Calculations on Y₃Ru₂Sn (P4/mmm, #123) with HSE12s+SOC yield a near-Fermi-level density of states (DOS, window half-width ≈ 0.2 eV) of 0.355 states/eV per atom.
Calculations on In2Al2PAs3 (Cmmm) with PBEsol+D3 yield a near-Fermi-level density of states (DOS, window half-width ≈ 0.2 eV) of 0.477 states/eV per atom.